Simulation summary

* hcp cadmium (P63/mmc, no. 194), structure optimized with r2SCAN: LAK + Boltzmann transport with a constant relaxation time (remark: the same calculation in r2SCAN missed its lab check on Hall coefficients for a constant mean free path; the mean Hall coefficient's sign depends on the scattering that is assumed) ordinary weak-field Hall coefficient at 295 K (negative if electron-like) (field along a) -0.975 ×10⁻¹⁰ m³/C, ordinary weak-field Hall coefficient at 295 K (negative if electron-like) (field along c) 1.78 ×10⁻¹⁰ m³/C, ordinary weak-field Hall coefficient at 295 K (negative if electron-like) (averaged over directions) -0.056 ×10⁻¹⁰ m³/C
* NiAsSe (P213, no. 198), structure optimized with r2SCAN: r2SCAN + spin-orbit coupling + Boltzmann transport with a constant mean free path (remark: the same calculation in r2SCAN missed its lab check; the mean Hall coefficient's sign depends on the scattering that is assumed) ordinary weak-field Hall coefficient at 295 K (negative if electron-like) 0.942 ×10⁻¹⁰ m³/C
* Cs5Cd2Tl11 (Amm2), r2SCAN structure, axes a < c < b: r2SCAN + Boltzmann transport with a constant relaxation time (remark: this method missed its lab check on Hall coefficients for a constant mean free path; so anisotropic that a polycrystal's value can lie far from the mean) ordinary weak-field Hall coefficient at 295 K (negative if electron-like) (field along a) 145 ×10⁻¹⁰ m³/C, ordinary weak-field Hall coefficient at 295 K (negative if electron-like) (field along b) 33.2 ×10⁻¹⁰ m³/C, ordinary weak-field Hall coefficient at 295 K (negative if electron-like) (field along c) 29.5 ×10⁻¹⁰ m³/C, ordinary weak-field Hall coefficient at 295 K (negative if electron-like) (averaged over directions) 69.1 ×10⁻¹⁰ m³/C
* L12 Ni3Ge, structure optimized with r2SCAN: HSE06 + Boltzmann transport with a constant mean free path (remark: the same calculation in r2SCAN missed its lab check; the mean Hall coefficient's sign depends on the scattering that is assumed) ordinary weak-field Hall coefficient at 295 K (negative if electron-like) 1.11 ×10⁻¹⁰ m³/C
* CsRh2As2 (I4/mmm), r2SCAN structure: r2SCAN + spin-orbit coupling + Boltzmann transport with a constant mean free path (remark: the same calculation in r2SCAN missed its lab check; so anisotropic that a polycrystal's value can lie far from the mean) ordinary weak-field Hall coefficient at 295 K (negative if electron-like) (field along a) -7.62 ×10⁻¹⁰ m³/C, ordinary weak-field Hall coefficient at 295 K (negative if electron-like) (field along c) -9.01 ×10⁻¹⁰ m³/C, ordinary weak-field Hall coefficient at 295 K (negative if electron-like) (averaged over directions) -8.09 ×10⁻¹⁰ m³/C
* ZrBr (R-3m), r2SCAN structure: r2SCAN + Boltzmann transport with a constant relaxation time (remark: this method missed its lab check on Hall coefficients for a constant mean free path; without dispersion, so weakly bound layers or chains may lie too far apart; its Fermi surface is small, so slight doping could change this greatly; it has a gap, or nearly one, in some functional, so may be no metal; the mean Hall coefficient's sign depends on the scattering that is assumed; so anisotropic that a polycrystal's value can lie far from the mean; numerically unsure, as it hardly conducts in one direction) ordinary weak-field Hall coefficient at 295 K (negative if electron-like) (field along a) -32.2 ×10⁻¹⁰ m³/C, ordinary weak-field Hall coefficient at 295 K (negative if electron-like) (field along c) 427 ×10⁻¹⁰ m³/C, ordinary weak-field Hall coefficient at 295 K (negative if electron-like) (averaged over directions) 121 ×10⁻¹⁰ m³/C
* La-Ni-In compound La2Ni2In (Pbam, no. 55), r²SCAN meta-GGA geometry, axes labelled b, a, c from longest to shortest: PBEsol + Boltzmann transport with a constant relaxation time (remark: the same calculation in r2SCAN missed its lab check on Hall coefficients for a constant mean free path; so anisotropic that a polycrystal's value can lie far from the mean) ordinary weak-field Hall coefficient at 295 K (negative if electron-like) (field along a) 0.680 ×10⁻¹⁰ m³/C, ordinary weak-field Hall coefficient at 295 K (negative if electron-like) (field along b) -1.50 ×10⁻¹⁰ m³/C, ordinary weak-field Hall coefficient at 295 K (negative if electron-like) (field along c) -12.7 ×10⁻¹⁰ m³/C, ordinary weak-field Hall coefficient at 295 K (negative if electron-like) (averaged over directions) -4.51 ×10⁻¹⁰ m³/C
* hafnium diphosphide (HfP2) (Pnma, no. 62), r2SCAN cell and atomic positions, with c > a > b: r2SCAN + spin-orbit coupling + Boltzmann transport with a constant relaxation time (remark: the same calculation in r2SCAN missed its lab check on Hall coefficients for a constant mean free path; the mean Hall coefficient's sign depends on the scattering that is assumed; so anisotropic that a polycrystal's value can lie far from the mean) ordinary weak-field Hall coefficient at 295 K (negative if electron-like) (field along a) 37.7 ×10⁻¹⁰ m³/C, ordinary weak-field Hall coefficient at 295 K (negative if electron-like) (field along b) -26.9 ×10⁻¹⁰ m³/C, ordinary weak-field Hall coefficient at 295 K (negative if electron-like) (field along c) 9.52 ×10⁻¹⁰ m³/C, ordinary weak-field Hall coefficient at 295 K (negative if electron-like) (averaged over directions) 6.79 ×10⁻¹⁰ m³/C